Simulation summary

With HSE06@PBE, we obtain for a (110)-oriented surface of HfNF [F-43m] (5.4 Å film) an EA of 1.7 eV.
With HSE06@PBE, we obtain for a (110)-oriented surface of GeSiC2 [I-42d] (6.4 Å film, hydrogen-capped) an EA of 2.0 eV.
Calculations on VNb3O8 [Immm] with DFT (r2SCAN) yield a volume per atom of 12 Å³/atom.
Calculations on a neutral vacancy on the tantalum sublattice (V_Ta) in AlTa [R-3m] (32-atom cell, Ta-rich) with DFT (PBE) (remark: doubtful) yield a defect formation energy of 1.9 eV.